Q: What does PBEsol ΔSCF on r2SCAN+rVV10 geometries give for a surface Zn atom (bonded to 3 S, and to Br of the adsorbate; 2.0 Å below the adsorbate-free surface's top heavy atom) beside reacted HBr (split into Br (on Zn) and H (on S)) on zinc-blende ZnS(110) with mixed molecular and dissociated H2S, one per top Zn, one third as SH and H (adsorbate coverage of 0.82 per nm²) (remark: its lab check passed, but had no case like this; the surface is metastable, as it has a lower form; its calibration, in a metal, may not carry over; other products may be lower)?
A: The Zn 2p3/2 BE (vs. E_vac of the adsorbate-free surface, one-point calibration to experiment) is 1026.35 eV.

Q: What does RPBE ΔSCF on r2SCAN+rVV10 geometries give for a Cl atom (bonded to 3 Rh of the surface; one of 2 alike) of the adsorbed product of the step WCl4* → WCl3* + Cl* (earlier: WCl5 dissociates at its bond to Cl) on bare Rh(111) surface (adsorbate coverage of 1.01 per nm²) (remark: not checked against measurements; the product may have lower forms)?
A: The Cl 2p3/2 BE shift (after adding the work function of the surface without adsorbates, reference: Cl attached to H in HCl vapor) is -3.81 eV.

Q: What does transition-state theory on HSE06-D3(BJ)//r2SCAN+rVV10 give for the etch step CF4(g) → CF3 (on 1 O and 1 Zr) + F (on 2 Zr) (CF4 breaking its C-F bond) on adsorbate-free monoclinic ZrO2(001) (1.07 nm² slab model) (remark: not checked against measurements; the surface is metastable, as it has a lower form)?
A: The log10(r/s⁻¹) for barrier crossing per vacant site from the gas at 1 Torr and 25 °C is -26.4, the log10(r/s⁻¹) for barrier crossing per vacant site from the gas at 1 Torr and 250 °C is -14.2, the log10(r/s⁻¹) for barrier crossing per vacant site from the gas at 1 Torr and 600 °C is -7.5, the log10 of the rate constant in s⁻¹ for passage from the adsorbed state through the TS at 25 °C is -19.4, the log10 of the rate constant in s⁻¹ for passage from the adsorbed state through the TS at 250 °C is -5.9 and the log10 of the rate constant in s⁻¹ for passage from the adsorbed state through the TS at 600 °C is 1.4.

Q: What does r2SCAN+rVV10 give for the reaction Si-H* + SiH3(NiPr2) → Si-SiH3* + HNiPr2 (ligand exchange on a hydrogen-ended surface) on Si(110) surface with every top-layer Si atom singly H-terminated (lateral cell area of 1.25 nm²) (remark: not checked against measurements)?
A: The adsorption energy before reaction, E(adsorbed) − E(separated) is -0.44 eV, the energy of reaction between isolated reactants and isolated products is 0.07 eV, the E_rxn with the gaseous product still adsorbed, relative to the separated reactants is -0.21 eV and the ΔE_des of the gaseous product is 0.28 eV.

Q: What does r²SCAN give for an In atom (neighbours O at 2.11, 2.12, 2.14, 2.17 and 2.28 Å; nearest metal Ga at 3.11 Å; 4.2 Å from the defect) at an O vacancy with one H 2.3 Å away (charge 0; as H on metal; the missing O was bonded to 2 In and 1 Ga; the metals nearest to the vacant site are Ga at 1.7 Å, In at 1.8 Å, In at 2.5 Å, Ga at 2.9 Å and Zn at 3.1 Å) in In-Ga-Zn oxide (amorphous, 2:3:1 metal atomic ratio) (remark: a learned potential made the glass; this form is never the stable one in HSE06)?
A: The spin-up minus spin-down s-electron count in the atomic PAW sphere is 0.002 electrons, the p-orbital spin population in the atom's PAW sphere is 0.002 electrons and the local d spin magnetization in the PAW sphere is 0.000 electrons.

Q: What does optB86b-vdW give for a bilayer of GaSe-type GaInS2 (S-In-Ga-S from the bottom) on GaSe-type GaInS2 (S-Ga-In-S from the bottom) in AbbA BaaB stacking (sites labeled bottom to top, uppercase for anions and lowercase for cations) (remark: not checked against measurements)?
A: The calculated VBM–CBM gap is 1.50 eV.

Q: What does ωB97M-V//r2SCAN+rVV10 give for the etch step *Zn + *OH + HF(g) → *Zn-F + H2O(g) (HF turning OH into H2O, with its F going to Zn) on amorphous InGaZnO4 with 6.9 OH per nm² (1.16 nm² cell) (remark: not checked against measurements; one patch of a glass that a learned potential made; the surface is metastable, as it has a lower form)?
A: The E_ads of the reactant prior to reaction (more negative = stronger binding) is -0.83 eV, the E_rxn, isolated reactants to isolated products is 0.26 eV, the reaction energy from the separated reactants to the separated products, at the best site found is -0.31 eV and the energy change from the separated reactants to the products as adsorbed, desorption not included is -1.23 eV.

Task: estimate the r2SCAN-D4/SMD//B3LYP-D4 result for the aqueous cleavage of the Ge-Se bond of GeH2(OH)-SeGeH3 (a cluster model of GeSe) by H3PO4 (3 further explicit waters, etchant at 1 mol/L, direct path with no adduct) (remark: this method missed its lab check).
Answer: Gibbs free energy of association of the separated reactants into the reactant complex at 25 °C 9.6 kJ/mol and free energy of the product complex with respect to the isolated reactants at 25 °C 39.8 kJ/mol

Task: estimate the rev-vdW-DF2 result for an ordered monolayer of the alcohol C18H38O (R-OH → RO* + H*, R = octadecyl, H* on a surface anion) on clean (10-10) facet of GaN (coverage 4.06 molecules nm⁻², 2 per surface cell) (remark: this kind of calculation missed its lab check).
Answer: coating thickness t (highest atom of the surface before coating to highest atom of the monolayer, H ignored) 17.6 Å

Q: What does r2SCAN+rVV10 give for polar orthorhombic (Pca21) HfO2 with Gd on 12.5% of the cation sites and compensating vacancies on 3.12% of the O sites ((001) film at 0% biaxial strain, one quasi-random Hf28Gd4O62 cell, uniform polarization reversal through the tetragonal structure) (remark: 4f levels left out)?
A: The volume per cation at the transition state is 33.97 Å3 and the calculated VBM–CBM gap (at the transition state) is 4.44 eV.

Task: estimate the r²SCAN result for C-site F at an a-type TED in hexagonal SiC in P6_3mc (4H polytype, b = 1/3⟨11-20⟩, line direction [0001], slip plane (1-100), lowest-energy core found, defect spacing 10.1 Å along the line).
Answer: shortest interatomic distance to F at the core in charge state 0 1.59 Å, Löwdin charge on F at the dislocation core in charge state 0 -0.47 e, local magnetic moment of F at the dislocation core, charge state 0 (Hirshfeld partitioning) 0.05 Bohr magnetons, distance r from the core center, most stable site, charge state 0 0.8 Å and excess Voronoi cell volume in the defect-free core at its preferred segregation site (charge state 0) 17.8 %

Task: estimate the ωB97M-V//r2SCAN+rVV10 result for the reaction Hf* + 4 F* + 4 C2H6(g) → Hf vacancy + Hf(C2H5)4(g) + 4 HF(g) at a top Hf atom (originally bonded to 6 F) on glassy HfF4 (A = 1.39 nm² per surface cell) (remark: r2SCAN+rVV10 missed its lab check on which materials etch; one site of one small amorphous model).
Answer: overall energy of reaction per atom etched 13.00 eV

Q: What does HSE give for interstitial hydrogen in amorphous indium gallium tin oxide (In:Ga:Sn = 4:1:1) (remark: a learned potential made the glass; not checked against measurements; the RPA puts such levels lower in energy)?
A: The s.d. across samples of the charge transition level (CTL) for +1/-1 (each charge at its own lowest-energy site, hydride-only data for charge -1) is 0.11 eV.

Q: What does r²SCAN give for aluminum-site zirconium neighboring a nitrogen self-interstitial in 2H-AlN (minimum-energy configuration at every charge state) (remark: not checked against measurements)?
A: The relaxation volume ΔV_rel of the +1 charge state, Fermi energy at the valence band edge is 18.8 Å3, the relaxation volume of the defect with charge +1, electron chemical potential at the CBM is 25.5 Å3, the rate of change of the formation energy with equibiaxial tensile strain in (001), charge +1, Fermi level at the top of the valence band is -398 meV/%, the lowest slope of formation energy vs. tensile strain among defect orientations, uniaxial stress along [100], charge +1, Fermi level at the valence band maximum is -178 meV/% and the strain coefficient of the formation energy (tension positive) for uniaxial loading along [100] with free lateral relaxation, most positive over orientations, charge +1, Fermi level at E_V is -70 meV/%.

Q: What does r2SCAN+rVV10 give for a rutile TiO2 supercell (16 formula units) with 3 V and 1 Li substituting for Ti atoms (lowest-energy configuration in the search, zero-stress geometry, symmetry P1, a ≤ b along the parent rutile axes) (remark: this method missed its lab check; functionals disagree on whether it's polar; the cell is polar, so this may be a frozen ferroelectric's response; undoped rutile TiO2 comes out much too soft)?
A: The soft-mode frequency along the a axis is 27 cm⁻¹, the soft-mode wavenumber along b is 27 cm⁻¹, the ω_soft (E ∥ c) is 88 cm⁻¹, the ratio of the soft-mode dielectric strength to the ionic permittivity along a is 0.74, the proportion of the ionic dielectric response along b arising from the soft phonon is 0.75 and the soft-mode fraction of the ionic dielectric constant along c is 0.26.

Q: What does PBE0-D3(BJ)//ωB97X-D3(BJ) (ωB97X-V for some structures) give for the reactant complex of the gas-phase oxidative addition Ru(cymene) + CH3OH → RuH(cymene)(CH3O) (triplet; cymene: p-cymene) (remark: not checked against measurements)?
A: The relative enthalpy ΔH at 298 K (isolated reactants taken as zero) is -58.2 kJ/mol.

Q: What does ωB97M-V with measured sublimation enthalpies and rev-vdW-DF2's formation energy of the solid give for the reaction Co(iPr-dad)2(g) + 3/2 Al(CH3)2Cl(g) → CoAl(s) + 1/2 AlCl3(g) + 13/6 CH3CHCH2(g) + 5/2 C2H4(g) + 4 HCN(g) + 7/2 CH4(g) (iPr-dad: 1,4-diisopropyl-1,4-diazabutadiene) (remark: this method missed its lab check)?
A: The enthalpy of reaction at 298 K is 4.59 eV.

Q: What does GGA-PBEsol give for lanthanum and chlorine co-doped monoclinic Hf0.5Zr0.5O2 (P21/c) with cation-site and anion-site dopant fractions of 6.25% and 3.12% respectively (fully relaxed, single Hf15Zr15La2O62Cl2 SQS)?
A: The mean static relative permittivity at constant strain is 20.6, the lowest principal static dielectric constant at constant strain is 17.4, the intermediate principal static dielectric constant at constant strain is 21.6 and the highest principal static relative permittivity at constant strain is 22.8.

Q: What does ωB97M-V/SMD//B3LYP-D4 give for Si(SiH3)3-SiH3 + H2O2 + F⁻ in water, oxidation at the Si-Si bond (cluster model of silicon) (stepwise oxidation by 1 molar preassociated etchant with 3 added explicit waters) (remark: this method missed its lab check)?
A: The electronic energy of the reactant complex relative to the isolated reactants is -21.2 kJ/mol, the electronic energy of the intermediate relative to the separated reactants (with the bond broken and nothing in its place) is -18.4 kJ/mol, the electronic energy of the second transition state relative to the separated reactants (2 Si-O bonds form, O-O breaks and H transfer) is 44.0 kJ/mol and the electronic energy of the product complex relative to the isolated reactants is -513.0 kJ/mol.

Task: estimate the PBE0-D3(BJ)//ωB97X-D3(BJ) result for the gas-phase dissociative electron attachment e⁻ + BMe2(CH2SiMe3) → BMe(CH2SiMe3)⁻ + CH3 (remark: not checked against measurements).
Answer: thermodynamic threshold (T = 0 K) 4.32 eV

Q: What does r2SCAN+rVV10 give for the band of the O-H stretch of weakly hydrogen-bonded OH bonded to Si (the lower in wavenumber of 2 such; 2 modes per cell) at the reacting site before the step O-H* + SiMe3(NEt2) → O-SiMe2(NEt2)* + CH4 on α-cristobalite SiO2(101) surface with 4.9 single silanol groups per nm² (A_cell = 1.6 nm²)?
A: The average length of the stretching bonds is 0.968 Å, the Cartesian force constant of the bonded pair projected onto the bond axis is 47.1 eV/Å² and the HB length (H...O) is 2.30 Å.

Task: estimate the LAK ΔSCF on r2SCAN geometries result for a Zn atom (neighbours O at 1.90, 2.17 and 2.17 Å; H at 1.57 Å; nearest metal Zn at 2.82 Å; 1.57 Å from the defect) at interstitial H (charge -1; as H on metal; nearest metals Zn at 1.6 Å, Zn at 1.8 Å, Ga at 2.5 Å, Zn at 3.1 Å and In at 3.2 Å) in amorphous In-Ga-Zn oxide (In:Ga:Zn = 1:3:6) (remark: not checked against measurements; a learned potential made the glass; usually not the lowest form at this charge; without the cell's charged background, about 0.2 eV higher per unit of positive charge).
Answer: Zn 2p XPS binding energy shift vs. the mean over Zn atoms in the defect-free film 0.27 eV

Task: estimate the RPBE on r2SCAN geometries result for one impact of a neutral 50 eV Ar atom on hydroxylated monoclinic HfO2(-111), with 2.3 terminal OH, 2.3 bridging OH and 2.3 H2O per nm² (incident along the normal, on a line that passes 1.16 Å from H 0.2 Å above the top and 1.18 Å from O 0.3 Å below the top, slab at 0 K, at the moment of the greatest force on the projectile) (remark: not checked against measurements; one trajectory, not a mean).
Answer: PE vs. resting slab + distant projectile 29.19 eV

Q: What does optB86b-vdW give for a parallel bilayer heterojunction with GaSe beneath CdCl2 sliding into the AbbA CaB state from the AbbA BcA state (site letters run upward, cations lowercase and anions uppercase, layers constrained to equal in-plane lattice constants) (remark: not checked against measurements; sensitive to the choice of valence shells)?
A: The interlayer binding energy (in AbbA CaB stacking) is 16.87 meV/Å², the sliding barrier out of AbbA CaB stacking is 13.88 meV per unit cell, the sliding barrier per area (out of AbbA CaB stacking) is 1.117 meV/Å², the sliding barrier out of AbbA BcA stacking is 12.79 meV per unit cell and the peak interlayer shear stress (out of AbbA CaB stacking) is 259 MPa.